Simulation summary

Formula & Space group & System & Functional & Remark & Computed band-gap energy [eV] & measured \\
\hline
YGa & #63 & - & HSE06 & - & 0.00 & - \\
PbTiAs2O8 & #12 & (010) biaxial strain, ε = +4.5% & LC-ωPBE & - & 9.73 & - \\
COS (carbonyl sulfide) & #160 & 4.5 GPa & r2SCAN+rVV10 & - & 4.37 & - \\
Zn2LaBiO6 & #148 & sheared by +1.8% between the [11-20] and [1-100] axes & r2SCAN & - & 2.13 & - \\
C5H8F4N2O & #15 & 1.5 GPa & DD-RSH-CAM & - & 9.87 & - \\
Ge2H8NO2P & #14 & - & LDA & - & 3.27 & - \\
C4Cl3CoO4Ge & R3 & - & HSE06+D3 & - & 4.67 & - \\
CaTiPb2O6 & #99 & - & r2SCAN & - & 0.94 & - \\
wurtzite CdSe & P63mc & - & DD-r2SCANH & - & 1.92 & band gap = 1.74 eV (300 K) \\
W2Re3S6Se4 & #8 & 4 GPa & HLE17 & - & 0.00 & - \\
YbPdAs & P-62m & at 2 GPa & TASK & 4f levels left out & 0.00 & - \\
Na2SrSe2 & #164 & (11-20) biaxial strain, ε = -1% & HSE06 & - & 3.36 & - \\
Rb3KCu2Sb2 & #6 & ε = -3.6% along [100], all other strain components zero & DD-RSH-CAM & - & 2.10 & - \\
Ni2Cu4Al & #160 & -2.4% (0001) biaxial strain, out-of-plane dimension fixed & HSE06 & - & 0.00 & - \\
MgCu5S5Se & #156 & (0001) biaxial strain, ε = -0.75% & HSE06 & - & 0.00 & - \\
Ti2SiAsTe2 & P-4m2 & - & r2SCAN+D3(BJ) & - & 0.00 & - \\
SrAg2SeTe & #156 & (10-10) biaxial strain, ε = +3% & PBEsol & doubtful: the gap is so narrow that the bands may be crossed or inverted & 0.10 & - \\
Mn2Co3NiAu2N & #42 & (001) biaxial strain, ε = -2.25% & HSE06 & - & 0.00 & - \\
Nb4WCr3N4 & #38 & +1% axial strain in the [100] direction & HSE12 & - & 0.00 & - \\
ordered Sr0.5Ca0.5P2 & #5 & 1 GPa & PBEsol & - & 0.00 & - \\
SnV2S2Se4 & #12 & - & r2SCAN & - & 0.00 & - \\
C10H14N4NiO10 & #2 & 2 GPa & PBEsol+DMFT & - & 2.65 & - \\
GaB2P3 & #44 & - & HSE06 & - & 1.17 & - \\
CaGeCl4 & #12 & in the unit cell of CaSnCl4 & HSE06 & - & 3.84 & - \\
Cu3Au-type NbIr3 & - & - & HSE06 & - & 0.00 & - \\
Ba4TiRu3O12 & #166 & 2.5 GPa & r2SCAN & - & 0.00 & - \\
W5Cu & P4/mmm & - & PBEsol & - & 0.00 & - \\
Pb5ZnSe6 & #12 & ε = +3% along [001], all other strain components zero & GW (G0W0 from HSE06) & - & 1.06 & - \\
NiWSe4 & #13 & - & PBEsol & - & 0.00 & - \\
Rb2AgBr7 & #139 & - & GW (G0W0 from PBE) & - & 1.68 & - \\
Ba3Cr2O8 & R-3m & +2.25% biaxial strain in the (10-10) plane, other dimensions held & HSE06 & - & 2.15 & - \\
VPdPt & #42 & - & HSE06 & - & 0.00 & - \\